First-principles data

wurtzite aluminum nitride (space group P6₃mc), defect pair of Mg replacing Al and a N-site vacancy, charge 0, atom: Al with 3 N at 1.87 to 1.89 Å, 1.9 Å from the defect by PBEsol ΔSCF on r2SCAN geometries (remark: such values missed their lab check, which had only other elements) => change in aluminum 2p binding energy from its perfect-crystal value 0.22 eV
sapphire (aluminum oxide), interstitial Pt, charge 0, atom: Al with 3 O at 1.73 to 1.83 Å and 1 Pt at 2.20 Å, 2.2 Å from the defect by r2SCAN ΔSCF (remark: such values missed their lab check, which had only other elements) => change in aluminum 2p binding energy from its perfect-crystal value -0.61 eV, initial-state component of the aluminum 2p XPS chemical shift, referenced to the defect-free host -0.26 eV, core-hole screening component of the aluminum 2p XPS chemical shift vs. the defect-free crystal -0.35 eV